Simulation summary

Cu2Sb (P4/nmm), (001) slab, t_film = 12.3 Å; PBE+D3(BJ); work function: 4.5 eV
HfZrSi2 (P21/m); PBE; lattice constant a: 5.285 Å; lattice constant b: 3.799 Å; lattice constant c: 6.957 Å; density: 7.750 g/cm³; mean distance to the nearest neighbour: 2.601 Å; β of the conventional cell: 90.17 °
monoclinic KO3Cl; PBEsol; energy of formation: -0.9 eV per atom [measured: formation enthalpy -397.73 kJ/mol, or -0.82444 eV/atom (298.15 K)]
Sc2TaNbO8 (Cm); MACE-MPA-0+D3(BJ) (machine-learned potential); bulk modulus: 156 GPa